DFT results

## bare Ru(0001), reaction Ru(EtCp)2 → C14H17Ru* + H* (by C-H scission; Ru(EtCp)2 = bis(ethylcyclopentadienyl)ruthenium) at a full inhibitor layer of ethanethiol (bound by EtSH → C2H5S* + ½ H2; 6.3 per nm²), 1.57 nm² cell
rev-vdW-DF2//r²SCAN+rVV10 results
remark: not checked against measurements; a higher saddle may lie on the way; an unconfirmed saddle
transition-state energy (relative to the separated reactants): 2.43 eV
activation barrier (from the adsorbed state): 3.02 eV
shift of the transition-state energy by the inhibitor (inhibited less uninhibited surface, each at its best site): 4.27 eV

## bare TiN(100), reaction HfCl4 → HfCl3* + Cl* at a full inhibitor layer of butylphosphonic acid (bound by BuPO3H2 → PC4H10O3* + ½ H2; 5.6 per nm²), 1.78 nm² cell
r²SCAN+rVV10 results
remark: not checked against measurements; from a constrained structure, not a true saddle
transition-state energy (relative to the separated reactants): 7.26 eV
shift of the transition-state energy by the inhibitor (inhibited less uninhibited surface, each at its best site): 9.30 eV

## hydrogenated amorphous silicon carbonitride (SiCN:H) with 21% H (modelled as Si46N32C26H28), reaction Si-N + NH3 → Si-NH2 + H-N of one molecule with one Si-N bond, at one 1.86 Å bond picked as typical, with the attacked Si bonded to 2 N and 2 C, and the leaving N to 3 Si at angles of 117° and 128° to the bond
r²SCAN+rVV10 results
remark: barely checked against measurements; the glass is a bond-switching model; this glass's gap and easiest reactions may be those of defects; probably about 0.2 eV too low, to judge by coupled cluster on molecules; a higher saddle may lie on the way; counted from a lower form of the glass
transition-state energy (relative to the free gas and the empty glass): 2.57 eV

## a-Si3N4 surface bearing 4.3 NH2 groups and 4.3 NH groups per nm², reaction [C5H7O2]* + Ru(tmm)(CO)3 → [C5H7O2]Ru(tmm)(CO)2* + CO (Ru(tmm)(CO)3 = tricarbonyl(trimethylenemethane)ruthenium) at a full inhibitor layer of acetylacetone (enol) (bound by Hacac + NH2* → C5H7O2* + NH3; 3.4 per nm²), 1.16 nm² surface unit cell
r²SCAN+rVV10 results
remark: not checked against measurements; from a constrained structure, not a true saddle; its edge-sharing tetrahedra may be unusually reactive; one patch of a glass that a learned potential made; the slab has a lower form
transition-state energy (relative to the separated reactants): 1.41 eV
activation barrier (from the adsorbed state): 1.89 eV

## amorphous HfO2 surface with an OH density of 6.7 nm⁻², reaction O-H* + MoO2Cl2 → O-MoO2Cl* + HCl at a full inhibitor layer of ethanol (bound by EtOH + OH* → C2H5O* + H2O; 5.9 per nm²), 1.19 nm² surface unit cell
r²SCAN+rVV10 results
remark: not checked against measurements; a surface atom is drawn up, over an unknown barrier; from a constrained structure, not a true saddle; one patch of a glass that a learned potential made; the true top may be higher
transition-state energy (relative to the separated reactants): 0.47 eV
activation barrier (from the adsorbed state): 1.01 eV
shift of the transition-state energy by the inhibitor (inhibited less uninhibited surface, each at its best site): 1.58 eV

## amorphous SiO2 surface with an OH density of 4.1 nm⁻², reaction O-H* + Mo(NtBu)2(NMe2)2 → O-Mo(NtBu)2(NMe2)* + HNMe2 (Mo(NtBu)2(NMe2)2 = bis(tert-butylimido)bis(dimethylamido)molybdenum) at a full inhibitor layer of bis(dimethylamino)dimethylsilane (bound by SiMe2(NMe2)2 + H* → SiC4H12N* + C2H7N; 2.1 per nm²), 1.45 nm² surface unit cell
rev-vdW-DF2//r²SCAN+rVV10 results
remark: not checked against measurements; from a constrained structure, not a true saddle; one patch of a glass that a learned potential made; the slab has a lower form
transition-state energy (relative to the separated reactants): 0.33 eV
activation barrier (from the adsorbed state): 1.06 eV

## a-Ta2O5 surface (4.7 OH·nm⁻²) after conversion of Mo(CO)6 to Mo(CO)5* with CO evolution, reaction Mo(CO)5* + H2 → Mo(CO)4(H2)* + CO, 1.27 nm² surface unit cell
rev-vdW-DF2//r²SCAN+rVV10 results
remark: not checked against measurements; one patch of a glass that a learned potential made; the ligand could probably leave far faster unaided; the reference surface relaxed to a lower form; the saddle may be that of another motion; the slab has a lower form
transition-state energy (relative to the separated reactants): 0.98 eV

## Mo (110), bare, reaction MoOCl4 → MoCl4* + O*, 1.12 nm² surface unit cell
optB88-vdW//r²SCAN+rVV10 results
remark: r2SCAN+rVV10 missed its lab check on barriers; a higher saddle may lie on the way; a structure isn't fully relaxed; an unconfirmed saddle
transition-state energy (relative to the separated reactants): -5.60 eV

## Cu (111), bare, reaction [C4H10O3P]* + HfCp(NMe2)3 → NMe2* + [C4H10O3P]Hf(C5H5)(NMe2)2* (HfCp(NMe2)3 = (cyclopentadienyl)tris(dimethylamido)hafnium) at a full inhibitor layer of butylphosphonic acid (bound by BuPO3H2 → PC4H10O3* + ½ H2; 5.4 per nm²), 1.48 nm² surface unit cell
r²SCAN+rVV10 results
remark: not checked against measurements; a higher saddle may lie on the way; a surface atom is drawn up, over an unknown barrier; an inhibitor lifts off the surface, over an unknown barrier; from a constrained structure, not a true saddle; the true top may be higher
transition-state energy (relative to the separated reactants): 0.85 eV
activation barrier (from the adsorbed state): 1.43 eV

## amorphous Al2O3 with 7.2 OH per nm², reaction O-H* + MoO2Br2 → O-MoO2Br* + HBr at a full inhibitor layer of bis(dimethylamino)dimethylsilane (bound by SiMe2(NMe2)2 + H* → SiC4H12N* + C2H7N; 1.8 per nm²), less one molecule per cell,, 1.11 nm² cell
optB88-vdW//r²SCAN+rVV10 results
remark: not checked against measurements; one patch of a glass that a learned potential made; the slab has a lower form
transition-state energy (relative to the separated reactants): -0.80 eV
activation barrier (from the adsorbed state): 0.68 eV
shift of the transition-state energy by the inhibitor (inhibited less uninhibited surface, each at its best site): 0.15 eV
reaction energy (from the separated reactants to the adsorbed products): -1.31 eV
reaction energy (from the separated reactants to the separated products): -0.88 eV

## amorphous TiO2 surface with an OH density of 4.1 nm⁻², reaction [C4H9S]* + Ru(tmm)(CO)3 → [C4H9S]Ru(tmm)(CO)2* + CO (Ru(tmm)(CO)3 = tricarbonyl(trimethylenemethane)ruthenium) at a full inhibitor layer of butanethiol (bound by BuSH + OH* → C4H9S* + H2O; 2.7 per nm²), less one molecule per cell,, 1.46 nm² surface unit cell
optB88-vdW//r²SCAN+rVV10 results
remark: not checked against measurements; from a constrained structure, not a true saddle; one patch of a glass that a learned potential made
transition-state energy (relative to the separated reactants): 0.19 eV
activation barrier (from the adsorbed state): 0.97 eV

## W (110), bare, reaction Hf(NMe2)4 → C8H23HfN4* + H* (by C-H scission; Hf(NMe2)4 = tetrakis(dimethylamido)hafnium) at a full inhibitor layer of methoxytrimethylsilane (bound by SiMe3(OMe) → SiC4H11O* + ½ H2; 2.7 per nm²), 1.48 nm² surface unit cell
optB88-vdW//r²SCAN+rVV10 results
remark: not checked against measurements; an unconfirmed saddle
transition-state energy (relative to the separated reactants): 0.64 eV
activation barrier (from the adsorbed state): 1.44 eV
shift of the transition-state energy by the inhibitor (inhibited less uninhibited surface, each at its best site): 3.57 eV

## amorphous InGaZnO4 surface with an OH density of 6.9 nm⁻², reaction MoO2Cl2 → MoO2Cl* + Cl* at a full inhibitor layer of aniline (bound by aniline + OH* → C6H6N* + H2O; 4.3 per nm²), 1.16 nm² surface unit cell
rev-vdW-DF2//r²SCAN+rVV10 results
remark: not checked against measurements; an unconfirmed saddle; one patch of a glass that a learned potential made; the slab has a lower form
transition-state energy (relative to the separated reactants): 0.22 eV
activation barrier (from the adsorbed state): 0.72 eV

## Cl-passivated Si(001)-(2×1) with rebonded SB step edges, reaction SiH2(g) + Cl* → SiH2Cl* (insertion in a surface bond) at a surface Si atom that is rebonded to a step, surface cell area 4.73 nm²
r²SCAN+rVV10 results
remark: not checked against measurements; a higher saddle may lie on the way; a structure isn't fully relaxed
transition-state energy (relative to the separated reactants): -0.59 eV

## Cu2O(100) with 5.6 bridging OH per nm² (a model of copper's native oxide), reaction HfI4 → HfI3* + I* (with one of the surface's OH pulled off it and onto the Hf in the product's settled form), 1.43 nm² cell
r²SCAN+rVV10 results
remark: this method missed its lab check on barriers; a lower path may exist; the saddle covers only part of the step
transition-state energy (relative to the separated reactants): -1.59 eV

## AlN(0001) with 75% of the surface Al atoms bearing NH2 and 25% bearing NH3, reaction N-H* + MoOCl4 → N-MoCl4(OH)*, 1.00 nm² surface unit cell
HSE06-D3(BJ)//r²SCAN+rVV10 results
remark: r2SCAN+rVV10 missed its lab check on barriers; other bonds change too; the polar slab has an unscreened field
transition-state energy (relative to the separated reactants): 0.07 eV

## amorphous phase of Si2N2O, reaction Si-O + HCl → Si-Cl + H-O of one molecule with one Si-O bond, one site picked for a low-lying TS, d(Si–O) = 1.63 Å, ∠Si–O–Si = 122°, attacked Si bound to 3 O + 1 N, leaving O to 2 Si
rev-vdW-DF2 on r²SCAN+rVV10 geometries results
remark: barely checked against measurements; a learned potential made the glass; probably about 0.2 eV too low, to judge by coupled cluster on molecules; the attacked bond doesn't fully break
transition-state energy (relative to the free gas and the empty glass): 0.82 eV
activation barrier (from the molecule's lowest state beside the bond): 0.81 eV

## OSG (SiCOH) with a Si-CH2-Si to Si-O-Si ratio of 1:3 (Si32C16O48H32 cell), reaction Si-O + H2 → Si-H + H-O of one molecule with one Si-O bond, one site picked for a low-lying TS, d(Si–O) = 1.63 Å, ∠Si–O–Si = 138°, attacked Si bound to 3 O + 1 C, leaving O to 2 Si
r²SCAN on r²SCAN+rVV10 geometries results
remark: barely checked against measurements; the glass is a bond-switching model; probably about 0.2 eV too low, to judge by coupled cluster on molecules
transition-state energy (relative to the free gas and the empty glass): 2.26 eV
activation barrier (from the molecule's lowest state beside the bond): 2.30 eV

## m-ZrO2(-111) hydroxylated with 4.5 bridging OH nm⁻², reaction butanal → C4H7O* + H* (as an enolate), 1.33 nm² surface unit cell
ωB97M-V//r²SCAN+rVV10 results
remark: r2SCAN+rVV10 missed its lab check on barriers
transition-state energy (relative to the separated reactants): -0.50 eV

## bare Pt(111), reaction Ru(dmbd)(CO)3 → C9H9O3Ru* + H* (by C-H scission; Ru(dmbd)(CO)3 = tricarbonyl(2,3-dimethylbutadiene)ruthenium), 1.07 nm² cell
optB88-vdW//r²SCAN+rVV10 results
remark: r2SCAN+rVV10 missed its lab check on barriers; its electronic state is in doubt
transition-state energy (relative to the separated reactants): -1.77 eV